Simulation summary

According to SCAN+rVV10, tetragonal strontium hafnate in I4/mcm (+1.5% [110] uniaxial strain) has a mean electron effective mass of 0.60 m_e. At the DFT-r2SCAN level, RbKH2S2O6 in P1 (+1.5% [001] uniaxial strain) shows a mean electron effective mass of 1.50 m_e. At the GLLB-SC level, RuAsS in P21 (on the lattice of RuAsSe) shows a mean electron effective mass of 0.86 m_e. When SiO2 (amorphous) is measured, the electron mass is 0.5 m_e (film, tunnelling effective mass, thermally grown thin oxide, Fowler-Nordheim tunnelling). At the DFT-r2SCAN level, silica in P1 (+1% [100] uniaxial strain) shows a mean electron effective mass of 0.58 m_e. At the mBEEF level, SrGe2I6 in C2/m (biaxially strained by +2% in the (001) plane) shows a mean electron effective mass of 0.56 m_e. At the HSE06+D3(BJ) level, C18H10Cl2O2S2 in P-1 (pressure: 1.5 GPa) (remark: doubtful) shows a mean electron effective mass of 4.46 m_e. At the SOGGA level, LiNbO3-type lithium tantalate (under +2.25% shear between [0001] and [11-20]) shows a mean electron effective mass of 0.87 m_e. As measured, SnO2 (P42/mnm) has an electron mass of 0.3 m_e (density-of-states). According to DFT-r2SCAN, tetragonal rutile tin dioxide has a mean electron effective mass of 0.22 m_e. At the TM level, ScGa5B2N8 in P3m1 (constrained to the ScAl5B2N8 lattice) shows a mean electron effective mass of 0.82 m_e. According to rVV10, C22H24S2 in P-1 (remark: doubtful) has a mean electron effective mass of 3.55 m_e. According to HSE06+D3(BJ), CH3SiNO in Pnma has a mean electron effective mass of 1.06 m_e. At the SOGGA level, WMo2Se4Te2 in P3m1 (+1.2% [11-20] uniaxial strain) shows a mean electron effective mass of 0.65 m_e. At the DFT-PBEsol level, calcium astatide in P-3m1 (biaxially strained by +2% in the (0001) plane) shows a mean electron effective mass of 0.21 m_e. According to DFT-PBEsol, Al2B4As3PSb2 in Cm (+1.5% [010] uniaxial strain) has a mean electron effective mass of 0.31 m_e. According to DFT-r2SCAN, Mg2Cd5Te7 in R3m has a mean electron effective mass of 0.12 m_e. According to DFT-HSE06, Mg5ZnSTe5 in P3m1 has a mean electron effective mass of 0.20 m_e. Measurements on Ar (solid, Fm-3m) find an electron mass of 0.5 m_e (from Wannier series of Xe impurity, impurity exciton spectra). At the LDA (VWN) level, bcc argon in Im-3m shows a mean electron effective mass of 0.61 m_e. At the DFT-r2SCAN level, Li2TlAsI6 in R-3 (remark: doubtful) shows a mean electron effective mass of 0.55 m_e. According to mTASK, LaAlSiO in P6_3mc has a mean electron effective mass of 0.29 m_e. According to rVV10, C8H18N2Te4 in C2/m (pressure: 0.5 GPa) has a mean electron effective mass of 1.42 m_e. According to mBJ, Sc3InGaN5 in Imm2 (biaxially strained by -4.5% in the (001) plane) has a mean electron effective mass of 0.45 m_e. According to DFT-r2SCAN, Zn3STe2 in C222 has a mean electron effective mass of 0.11 m_e. At the LDA+U level, InCrGaF6 in C2 shows a mean electron effective mass of 0.54 m_e. At the HSE06+D3 level, C2BrNO in P-1 (constrained to the C2ClNO lattice) shows a mean electron effective mass of 2.40 m_e. According to DFT-PBEsol, YbBiO4 in I4_1/amd (constrained to the YbVO4 lattice) has a mean electron effective mass of 0.17 m_e. According to DFT-r2SCAN, Sr2LuBiO6 in C2/m (remark: doubtful) has a mean electron effective mass of 0.50 m_e. According to rVV10, C2N4O4S3 in C2/c (pressure: 3 GPa) (remark: doubtful) has a mean electron effective mass of 2.40 m_e. At the DFT-r2SCAN level, NaIF6 in R-3m (remark: doubtful) shows a mean electron effective mass of 3.26 m_e. According to DFT-r2SCAN, SnGeO4 in Cmmm has a mean electron effective mass of 0.22 m_e. According to r2SCAN+D3(BJ), C7H7ClO4 in P-1 (biaxially strained by +1.5% in the (010) plane) (remark: doubtful) has a mean electron effective mass of 6.51 m_e. At the rVV10 level, CF2OS in P21/c (-2.25% biaxial strain in the (010) plane, other dimensions held) shows a mean electron effective mass of 3.30 m_e. According to DFT-HSE06, SrCaTiO4 in Cmcm (constrained to the SrCaGeO4 lattice) (remark: doubtful) has a mean electron effective mass of 0.57 m_e.